Task: estimate the r²SCAN with the gap of HSE06, with independent particles result for TlGa4Al3I16 [P1] (gap: HSE06, wavelength: 190, period: 100, width: 30, height: 150).
Answer: film n at 190 nm 2.03 and optical constant k of the film at 190 nm 1.18